Calculations on N2 V1 Zr2 (space group #12) with DFT-HSE06 yield an average DOS within approximately ±0.2 eV of the Fermi level of 0.292 states/eV per atom. Calculations on the (100) surface of BaIn2Ga2 (space group I4/mmm) (4.7 Å film) with DFT-r2SCAN yield an average DOS within approximately ±0.2 eV of the Fermi level of 0.722 states/eV per atom.